Simulation summary

SrCaZr$_{3}$O$_{8}$ (Cm); MACE-MPA-0 (machine-learned potential); ΔE$_{f}$: -3.40 eV atom⁻¹
LaNiSb2 (P4/nmm); PBEsol; computed E$_{g}$: 0.00 eV
ScTaMoIr (F-43m); r²SCAN; density: 12.95 g/cc; average distance from each atom to its closest neighbor: 2.777 Å; lattice parameter a: 6.413 Å; average Sc-site bond length (8 nearest neighbors): 2.777 Å
SrHgGeSe$_{4}$ (Ama2), 3 GPa; PBEsol; average electron effective mass: 0.42 mₑ
Ru$_{3}$Pt$_{2}$Ag (Cm); r²SCAN; electronic DOS in a window of about ±0.2 eV centered on the Fermi energy: 1.071 states/eV per atom
CdHf$_{2}$Mo (P4/mmm); r²SCAN (remark: doubtful); mean atomic volume: 19.8 A^3/atom
HfTi$_{4}$N$_{5}$ (I4/mmm), +2.25% strain along the [110] axis, no transverse cell relaxation; r²SCAN; average distance from each atom to its closest neighbor: 2.098 Å; smallest first-neighbour distance of titanium: 2.059 Å; largest Ti–ligand distance in the first coordination shell: 2.282 Å
Al$_{8}$As$_{7}$Sb (R3); PBEsol; Voigt–Reuss–Hill shear modulus: 40.37 GPa; aggregate Young's modulus Y (VRH): 101.3 GPa; C11: 121.4 GPa; C12: 40.39 GPa; C13: 41.86 GPa